| compound | case | method | remark | result |
|---|---|---|---|---|
| a-InGaZnO4 model prepared by cooling at 270 K/ps | O atom (bonded to 2 In, 1 Ga and 1 Zn at 1.84 to 2.35 Å), pristine, quenched model 4 | LAK on r²SCAN geometries | such values missed their lab check; a learned potential made the glass | nuclear quadrupole coupling constant C_Q of ¹⁷O -1.59 MHz |
| non-crystalline In–Ga–Zn oxide with [In]:[Ga]:[Zn] = 10:1:1 | O atom (bonded to 4 In; to 3 In without the defect; 3.45 Å from the defect) at interstitial H (charge -1; as a hydroxyl; nearest metals In at 2.6 Å, In at 2.7 Å, In at 2.7 Å, In at 2.8 Å and In at 2.9 Å) | LAK on r²SCAN geometries | such values missed their lab check; a learned potential made the glass; it may ionize in a larger cell; metals trap two of the electrons, and in HSE06 such forms are almost never as stable as charge +1 | nuclear quadrupole coupling constant C_Q of ¹⁷O -2.27 MHz |
| amorphous oxide of In and Zn in the atomic ratio 2:1 | O atom (bonded to 3 In and 1 Zn; to 4 In without the defect; 3.62 Å from the defect) at interstitial H (charge +1; as a hydroxyl; nearest metals Zn at 2.4 Å, In at 2.7 Å, In at 2.7 Å, Zn at 2.8 Å and In at 2.9 Å) | LAK on r²SCAN geometries | such values missed their lab check; a learned potential made the glass; includes a lasting rearrangement of the glass | nuclear quadrupole coupling constant C_Q of ¹⁷O -1.21 MHz |
| non-crystalline In–Ga–Zn oxide with [In]:[Ga]:[Zn] = 4:2:3 | O atom (bonded to 2 Ga and 1 Zn; 3.81 Å from the defect) at interstitial H (charge -1; as a hydroxyl; nearest metals Ga at 2.2 Å, Zn at 2.2 Å, Ga at 2.5 Å, Zn at 2.6 Å and In at 3.1 Å) | HSE06 on r²SCAN geometries | such values missed their lab check; a learned potential made the glass; metals trap two of the electrons, and in HSE06 such forms are almost never as stable as charge +1; includes a lasting rearrangement of the glass | nuclear quadrupole coupling constant C_Q of ¹⁷O 4.83 MHz |
| non-crystalline In–Ga–Zn oxide with [In]:[Ga]:[Zn] = 1:2:1 | O atom (bonded to 3 In and 1 Ga; 2.61 Å from the defect) at an O vacancy (charge 0; the missing O was bonded to 3 In; nearest metals In at 1.8 Å, In at 2.0 Å, In at 2.6 Å, Ga at 3.4 Å and Ga at 4.0 Å) | r2SCAN meta-GGA | such values missed their lab check; a learned potential made the glass; includes a lasting rearrangement of the glass | nuclear quadrupole coupling constant C_Q of ¹⁷O -3.12 MHz; asymmetry ηQ of the quadrupole coupling tensor 0.43 |
| non-crystalline In–Ga–Zn oxide with [In]:[Ga]:[Zn] = 1:1:4 | O atom (bonded to 1 Ga and 3 Zn at 1.81 to 2.05 Å), pristine, quenched model 2 | r²SCAN with semicore states | such values missed their lab check; a learned potential made the glass | nuclear quadrupole coupling constant C_Q of ¹⁷O -1.78 MHz |
| non-crystalline In–Ga–Zn oxide with [In]:[Ga]:[Zn] = 3:2:1 | O atom (bonded to 2 In, 1 Ga and 1 Zn; 3.72 Å from the defect) at interstitial H (charge +1; as a hydroxyl; nearest metals In at 2.5 Å, In at 2.7 Å, In at 2.7 Å, In at 2.9 Å and Ga at 2.9 Å) | LAK on r²SCAN geometries | such values missed their lab check; a learned potential made the glass | nuclear quadrupole coupling constant C_Q of ¹⁷O -1.64 MHz |